## CuCo2ScO6 [R3]
r2SCAN+rVV10 results
volume: 9.4 Å³/atom

## Bi2O3 [Pnma]
hybrid DFT (HSE06) results
calculated lowest direct bandgap: 2.85 eV
experiment: Bi2O3 (β, tetragonal, P-421c): band gap = 2.58 eV

## Cs2NaEuF6 [Fm-3m]
DFT (r2SCAN) results
crystal density: 4.89 g/cm³
formation energy with respect to competing phases: -35 meV per atom
cohesive energy E_c: 4.38 eV atom⁻¹

## CsLiS [P4/nmm]
r2SCANh results
calculated band gap E_g: 3.54 eV